DFT results

orthorhombic RbNaAuBi [#40] | r2SCAN+D4 (remark: doubtful) | ⟨ε∞⟩ 9.573 | direction-averaged n(0) 3.094
orthorhombic Ti3Os [#71] | AM05 | density of electronic states g(E) within roughly 0.2 eV on either side of the Fermi level 1.119 states/eV per atom | ⟨vF⟩ 2.625 10⁵ m/s